{"formula": "adsorbate-free Si(100) with buckled Si-Si dimers in a p(2×2) arrangement", "case": "surface Si atom (bonded to 3 Si, and to O of the adsorbate; 0.7 Å below the adsorbate-free surface's top heavy atom) beside intact adsorbed SOCl2, θ = 0.85 nm⁻²", "xc": "PBEsol ΔSCF on r2SCAN+rVV10 geometries", "remark": "its lab check passed, but had no case like this; at best metastable, as a reacted form is lower; a bond of the surface opens", "core-level Si 2p3/2 binding energy (from the vacuum level of the adsorbate-free surface, calibrated to one measured line) [eV]": 105.36, "core-level Si 2p3/2 binding-energy shift (relative to the substrate's own line) [eV]": 1.02}